DFT results

compound & case & theory & remark & result \\
\hline
H2 adsorbed on amorphous SiO2 with 4.1 OH per nm² & coverage 0.69 per nm², intact & ωB97M-V//r2SCAN+rVV10 & the same calculation in r2SCAN+rVV10 missed its lab check; one small patch, and a learned potential made the glass; the surface is metastable, as it has a lower form & adsorption energy (negative if bound) -0.12 eV \\
C$_2$H$_2$ on hydroxylated monoclinic HfO$_2$($\bar{1}$11) with 2.3 terminal and 2.3 bridging OH per nm² & non-dissociative adsorption, θ = 0.76 nm⁻² & HSE06-D3//r2SCAN+rVV10 & not checked against measurements; a bond of the surface opens & adsorption energy (negative if bound) -0.83 eV \\
O$_3$ adsorbed on the fluorinated α-Al$_2$O$_3$(0001) surface with a bridging F density of 15.3 nm⁻² & non-dissociative adsorption, θ = 0.73 nm⁻² & ωB97M-V//r2SCAN+rVV10 & not checked against measurements & adsorption energy (negative if bound) -0.18 eV \\
Mo(CO)₆ on the bare p(2×2)-reconstructed Ge(100) surface with buckled dimers & coverage 0.78 × 10¹⁴ cm⁻², molecular state & ωB97M-V//r2SCAN+rVV10 & the same calculation in r2SCAN+rVV10 missed its lab check; at best metastable, as a reacted form is lower in r2SCAN+rVV10 & adsorption energy (negative if bound) -0.60 eV \\
AlCl3 adsorbed on GaN(0001), with NH2 on three in four of the top Ga atoms and NH3 on the rest & coverage 0.95 per nm², intact & rev-vdW-DF2//r2SCAN+rVV10 & not checked against measurements; the slab has an unscreened polarization field; counts from the monomer, though the vapour can be largely dimers & adsorption energy (negative if bound) -1.65 eV \\
Al(CH$_3$)Cl$_2$/Rh(111) adsorption system & - & optB88-vdW//rev-vdW-DF2 & the same calculation in rev-vdW-DF2 missed its lab check & adsorption energy E$_{ads}$ (negative = bound) -2.06 eV; formation energy w.r.t. Al(s) + CH$_4$(g) + HCl(g) + H$_2$(g) -3.84 eV \\
ZnEt2 adsorbed on bare anatase TiO2(101) & coverage 0.52 per nm², intact & RPA+rSE@PBEsol//r2SCAN+rVV10 & not checked against measurements; probably bound too strongly, as single excitations are large & adsorption energy (negative if bound) -1.32 eV \\
adsorbed HfCl$_4$ on β-Si$_3$N$_4$(0001) with surface densities of 6.0 nm⁻² NH$_2$ and 6.0 nm⁻² NH & non-dissociative adsorption, θ = 0.67 nm⁻² & CCSD(T)-corrected RPA+rSE//r2SCAN+rVV10 & not checked against measurements & adsorption energy (negative if bound) -1.33 eV \\
MoO$_2$I$_2$ adsorbed on Mo(110) with an B precoverage of 23.2 nm⁻² & periodic surface cell of 1.12 square nanometres & rev-vdW-DF2 & this method missed its lab check on clean surfaces & adsorption energy E$_{ads}$ (negative = bound) -1.60 eV \\
H2 adsorbed on Al-terminated γ-TiAl(110) & - & optB88-vdW//rev-vdW-DF2 & the same calculation in rev-vdW-DF2 missed its lab check & adsorption energy E$_{ads}$ (negative = bound) -0.06 eV \\
H2O adsorbed on Si(100)-(2×1), with one Br on each dimer atom & coverage 0.85 per nm², intact & CCSD(T)-corrected RPA+rSE//r2SCAN+rVV10 & not checked against measurements & adsorption energy (negative if bound) -0.24 eV \\
adsorbed CH$_3$OH on the Si termination of C49-TiSi$_2$(021) (indexed with a < c < b) & - & optB88-vdW//rev-vdW-DF2 & the same calculation in rev-vdW-DF2 missed its lab check & adsorption energy E$_{ads}$ (negative = bound) -0.52 eV; formation energy (gas-phase references: CH$_4$, H$_2$O, H$_2$) 0.63 eV \\
CHCCCH/Ru(10$\bar{1}$5) adsorption system & - & r2SCAN+rVV10//rev-vdW-DF2 & the same calculation in rev-vdW-DF2 missed its lab check & adsorption energy E$_{ads}$ (negative = bound) -5.39 eV; energy of formation from CH$_4$(g) and H$_2$(g) 4.34 eV \\
Cr(CO)6 adsorbed on hydroxylated monoclinic ZrO2(-111), with 4.5 bridging OH per nm² & coverage 0.75 per nm², intact & ωB97M-V//r2SCAN+rVV10 & not checked against measurements & adsorption energy (negative if bound) -0.76 eV \\
SiMe3(OH) adsorbed on Si0.5Ge0.5(100)-(2×1), with one H on each dimer atom & coverage 0.82 per nm², intact & rev-vdW-DF2//r2SCAN+rVV10 & not checked against measurements; one random arrangement of the alloy & adsorption energy (negative if bound) -0.37 eV \\
CH2CCHCCH adsorbed on Al/Ni-terminated NiAl(110) & - & r2SCAN+rVV10//rev-vdW-DF2 & the same calculation in rev-vdW-DF2 missed its lab check & adsorption energy E$_{ads}$ (negative = bound) -3.47 eV; energy of formation from CH$_4$(g) and H$_2$(g) 6.87 eV \\